Simulation summary

PBEsol gives Ba4Li3AgHf2S10 (space group P1) (remark: doubtful: the cell and its end members may not have kept one structure) an energy relative to the composition-weighted average of Ba2Li2HfS5 and Ba2Ag2HfS5 in their C2/m forms of -0.230 meV per atom.